Simulation summary

crystal, case, theory, total net spin on cadmium atoms [electrons], total net spin on gallium atoms [electrons], total net spin on nitrogen atoms [electrons], total net spin on tin atoms [electrons]
gallium nitride (GaN), "Sn-on-Ga substitution paired with a Cd-on-Ga substitution, charge +1, spin 1/2, about Cs symmetry", r2SCAN on HSE06 geometries, 0.04, -0.03, 1.00, 0.00